First-principles data

Ge<sub>3</sub>Pd<sub>3</sub>PtSi (space group Pm) (+1% biaxial strain in the (001) plane) was studied in MS2, where its calculated energy band gap equals 0.0 eV. Within PBE+D3(BJ), GaIn<sub>3</sub>SSe<sub>3</sub> (space group P3m1) (at 8 GPa) is found to have a calculated smallest direct gap of 0.869 eV.